First-principles data

the gas-phase ion-pair formation e⁻ + GeMeBr3 → GeBr3⁻ + CH3⁺ + e⁻ by PBE0-D3(BJ)//ωB97X-D3(BJ) (remark: not checked against measurements) -> thermochemical onset at 0 K 9.33 eV
surface reaction N(CH₃)₂_ads → CH₃NCH₂_ads + H_ads on single-crystal Mo(110) by rev-vdW-DF2 -> TS C···H distance (bond cleavage) 1.40 Å, imaginary frequency of the transition state (magnitude, rigid slab) 700 cm^-1, net QTAIM charge on the adsorbate in the transition state -0.67 e, zero-point energy correction to the forward activation energy -0.16 eV